When a surface Co atom (bonded to 9 Co, and to Hf of the adsorbate; 0.2 Å below the adsorbate-free surface's top heavy atom) beside intact adsorbed HfBr4 on bare Co(0001) slab (coverage 1.19 per nm²) is calculated with RPBE ΔSCF on r2SCAN+rVV10 geometries (remark: its lab check passed, but had no case like this; its calibration, in a metal, may not carry over; about the mean of a spin-split line), the Co 2p3/2 core-level binding energy (CLBE, Fermi-level reference, aligned to one measured peak) is 778.40 eV.